Computed values

Within r2SCAN+D4, the (1 0 0) face of lanthanum indium oxide (LaInO) (P4/nmm) (t_film = 8.1 Å) is found to have an E_surf of 0.78 J/m2.